Simulation summary

KRbH2F4 (space group I422, #97)
functional: mBJ
remark: doubtful
directional harmonic mean hole mass ⟨1/m_h*⟩⁻¹: 7.779 mₑ

BiSb3P4S4 (space group P1)
functional: optB88-vdW
directional harmonic mean hole mass ⟨1/m_h*⟩⁻¹: 0.415 mₑ

PbCd5Te2S4 (space group P1, #1)
functional: LDA
directional harmonic mean hole mass ⟨1/m_h*⟩⁻¹: 0.799 mₑ

LaPtBiO6 (space group P312)
functional: r²SCAN
remark: doubtful
directional harmonic mean hole mass ⟨1/m_h*⟩⁻¹: 2.015 mₑ

CaSn2Te3 (space group Immm, #71)
functional: HLE17
directional harmonic mean hole mass ⟨1/m_h*⟩⁻¹: 0.180 mₑ

Cs2Sn2BrCl5 (space group Cm, #8)
functional: TASK
directional harmonic mean hole mass ⟨1/m_h*⟩⁻¹: 0.980 mₑ

NbS2IBr (space group P-1, #2)
functional: HSE06+D3(BJ)
remark: doubtful
directional harmonic mean hole mass ⟨1/m_h*⟩⁻¹: 1.530 mₑ

Sr2ZnPAs (space group Cmc21, #36)
functional: r²SCAN
directional harmonic mean hole mass ⟨1/m_h*⟩⁻¹: 0.349 mₑ

HfPtS3Te (space group P3m1, #156)
functional: r²SCAN+D3(BJ)
directional harmonic mean hole mass ⟨1/m_h*⟩⁻¹: 1.540 mₑ

GaTaO4 (space group Cmmm, #65)
functional: AK13
directional harmonic mean hole mass ⟨1/m_h*⟩⁻¹: 2.073 mₑ

ScRhZn2Cd2 (space group Imm2, #44)
functional: r²SCAN
remark: doubtful: the gap is so narrow that the bands may be inverted
directional harmonic mean hole mass ⟨1/m_h*⟩⁻¹: 0.146 mₑ

MgCd2STe2 (space group P3m1)
functional: PBEsol+SOC
directional harmonic mean hole mass ⟨1/m_h*⟩⁻¹: 0.154 mₑ
G_H: 14.49 GPa
Young's modulus (Voigt–Reuss–Hill average): 39.09 GPa
stiffness matrix element C11: 66.99 GPa
stiffness matrix element C12: 33.10 GPa

BaYAgS3 (space group Cmcm)
functional: r²SCAN
directional harmonic mean hole mass ⟨1/m_h*⟩⁻¹: 0.616 mₑ
G_H: 28.78 GPa
Young's modulus (Voigt–Reuss–Hill average): 73.53 GPa
ν_VRH: 0.277
speed of sound (longitudinal, polycrystalline): 4.376 km s⁻¹

ordered MgBr0.5I1.5 (space group Pm, #6)
functional: r²SCAN+rVV10
directional harmonic mean hole mass ⟨1/m_h*⟩⁻¹: 0.707 mₑ

CdPtH6 (space group R-3, #148)
functional: HSE06
remark: doubtful
directional harmonic mean hole mass ⟨1/m_h*⟩⁻¹: 0.419 mₑ

CaBePH (space group P3m1, #156)
functional: r²SCAN
directional harmonic mean hole mass ⟨1/m_h*⟩⁻¹: 0.446 mₑ

Ti2N2O (space group I4/mmm, #139)
functional: vdW-DF3-opt1
remark: doubtful
directional harmonic mean hole mass ⟨1/m_h*⟩⁻¹: 0.514 mₑ

CsRbCdZn2O4 (space group Cm, #8)
functional: mTASK
remark: doubtful
directional harmonic mean hole mass ⟨1/m_h*⟩⁻¹: 1.964 mₑ

Ag2CdGeS2Te2 (space group C2, #5)
functional: SOGGA
remark: doubtful: the gap is so narrow that the bands may be inverted
directional harmonic mean hole mass ⟨1/m_h*⟩⁻¹: 0.324 mₑ

Cs2Rb2OAt2 (space group I4/mmm, #139)
functional: PBEsol
remark: doubtful
directional harmonic mean hole mass ⟨1/m_h*⟩⁻¹: 1.435 mₑ

Ga4PAs2Sb (space group I-4)
functional: r²SCAN
directional harmonic mean hole mass ⟨1/m_h*⟩⁻¹: 0.131 mₑ
G_H: 45.30 GPa
Young's modulus (Voigt–Reuss–Hill average): 111.9 GPa
stiffness matrix element C11: 113.3 GPa
stiffness matrix element C12: 48.20 GPa

YAuO2 (space group R-3m, #166)
functional: SCAN+rVV10
remark: doubtful
directional harmonic mean hole mass ⟨1/m_h*⟩⁻¹: 0.525 mₑ

LiSrAs (space group P4/nmm, #129)
functional: LDA
directional harmonic mean hole mass ⟨1/m_h*⟩⁻¹: 0.248 mₑ
G_H: 33.71 GPa
Young's modulus (Voigt–Reuss–Hill average): 81.93 GPa
stiffness matrix element C11: 102.6 GPa
stiffness matrix element C12: 18.24 GPa

ordered Cs0.5Rb1.5Te (space group P-4m2, #115)
functional: PBEsol
directional harmonic mean hole mass ⟨1/m_h*⟩⁻¹: 1.905 mₑ
G_H: 5.14 GPa
Young's modulus (Voigt–Reuss–Hill average): 13.55 GPa
stiffness matrix element C11: 19.10 GPa
stiffness matrix element C12: 9.51 GPa

KLaPo2 (space group P63/mmc, #194)
functional: PBEsol+SOC
directional harmonic mean hole mass ⟨1/m_h*⟩⁻¹: 0.347 mₑ

ordered Ge0.3Si0.7 (space group R3m, #160)
functional: AM05
directional harmonic mean hole mass ⟨1/m_h*⟩⁻¹: 0.178 mₑ

B2NP (space group P-4m2, #115)
functional: vdW-DF3-opt2
directional harmonic mean hole mass ⟨1/m_h*⟩⁻¹: 0.321 mₑ
G_H: 208.4 GPa
Young's modulus (Voigt–Reuss–Hill average): 480.1 GPa
stiffness matrix element C11: 511.5 GPa
stiffness matrix element C12: 51.26 GPa

CuSiAsO (space group R3m, #160)
functional: HLE17
directional harmonic mean hole mass ⟨1/m_h*⟩⁻¹: 0.553 mₑ

VWO5 (space group P4/n, #85)
functional: rVV10
remark: doubtful
directional harmonic mean hole mass ⟨1/m_h*⟩⁻¹: 2.661 mₑ

Al3As2Sb (space group Imm2)
functional: revTPSS
remark: doubtful
directional harmonic mean hole mass ⟨1/m_h*⟩⁻¹: 0.244 mₑ

Ga3Al4As7 (space group I-4m2, #119)
functional: r²SCAN
directional harmonic mean hole mass ⟨1/m_h*⟩⁻¹: 0.209 mₑ

BaMoO4 (space group P21/m, #11)
functional: r²SCAN
remark: doubtful
directional harmonic mean hole mass ⟨1/m_h*⟩⁻¹: 3.064 mₑ